Computed values

PtBa$_{4}$Se$_{3}$ (#221) by r2SCAN+rVV10 → net magnetic moment 0.00 μB/atom
Sn$_{2}$La (#65) by r2SCAN meta-GGA → phonon-limited resistivity at 300 K along the best direction in r2SCAN 28.59 μΩ cm, ratio of the highest to the lowest resistivity by direction in r2SCAN 1.95, phonon-limited resistivity at 77 K by Ziman's formula 8.17 μΩ cm, rise of the phonon-limited resistivity with temperature at 300 K in r2SCAN 0.34 % per K, Drude lifetime of the electrons at 300 K in r2SCAN 7.5 fs, plasma energy in r2SCAN 4.17 eV
Ga$_{2}$PbS$_{4}$ (#66), temperature: 300 by Boltzmann equation in PET-MAD, on a structure that the potential relaxed and DFT didn't → mean lattice thermal conductivity at 300 K by the Boltzmann equation in a learned potential 0.95 W/(m K), lattice thermal conductivity in its best direction at 300 K by the Boltzmann equation in a learned potential 1.86 W/(m K), lattice thermal conductivity in its worst direction at 300 K by the Boltzmann equation in a learned potential 0.44 W/(m K), ratio of the best direction's lattice thermal conductivity to the worst's at 300 K by the Boltzmann equation in a learned potential 4.26, mean lattice thermal conductivity with one isotope of each element at 300 K by the Boltzmann equation in a learned potential 0.96 W/(m K), mean width of the phonons, as a share of their frequency, at 300 K by the Boltzmann equation in a learned potential 5.7 %
RuLu$_{2}$CF$_{2}$ (#71) by a learned potential, harmonic, on a structure that the potential relaxed and DFT didn't → lowest optical phonon at Γ (negative if imaginary) by a learned potential 74 cm⁻¹, highest phonon at Γ without the LO shift by a learned potential 806 cm⁻¹, lowest phonon among the waves that double the cell (negative if imaginary) by a learned potential -80 cm⁻¹, most imaginary phonon (negative, or 0 if there is none) by a learned potential -80 cm⁻¹, top of the phonon spectrum by a learned potential 897 cm⁻¹